Calculated properties

| formula | method | remark | nearest-neighbor Pt distance at the lowest-energy site [angstrom] | adsorption height at the most stable site, measured from the clean surface's topmost atom [angstrom] | Bader partial charge at the energetically preferred site [e] | unsigned Hirshfeld spin moment of the adatom in its ground-state adsorption site [μ_B] | relative energy of the hcp site with respect to the fcc site [eV] |
|---|---|---|---|---|---|---|---|
| a single Bi adatom on Pt(111) | r2SCAN+rVV10 | the program warned about an electronic state | 2.65 | 2.12 | 0.79 | 0.00 | 0.021 |